{"formula": "Ba5Mn3O12Cl", "sg": "P63/m", "xc": "r2SCAN+U", "shear elastic modulus [GPa]": 28.6, "modulus of elasticity in tension [GPa]": 74.4, "Poisson's ratio ν": 0.30, "mass per unit volume [g cm⁻³]": 4.84, "inverse volume compressibility [GPa]": 61.4, "universal anisotropy index (5G_V/GR + KV/KR − 6)": 0.05}